Simulation summary

ScNiSn (space group P63mc) was studied in HSE06, where its theoretical band-gap energy equals 0.00 eV.